1. baddeleyite-type HfO2, defect pair of a substitutional C impurity at the O site and a substitutional C impurity at the O site: r2SCAN meta-GGA (remark: C_O–C_O(+4) has rearranged away from the named sites; a level of C_O–C_O may be missing) binding energy (isolated defects minus complex) for (C(O)-C(O))^{+4} formed from C(O)^{+1} + C(O)^{+3} 4.13 eV